{"compound": "InAlP2", "space_group": "P-4m2", "system": "Ag on Al's site", "method": "r²SCAN", "distance from the Ag atom to its nearest neighbour, P (charge -1) [Å]": 2.47, "displacement of the Ag atom from the lattice site (charge -1) [Å]": 0.06, "distance from the Ag atom to its nearest neighbour, P (charge -2) [Å]": 2.48, "displacement of the Ag atom from the lattice site (charge -2) [Å]": 0.02}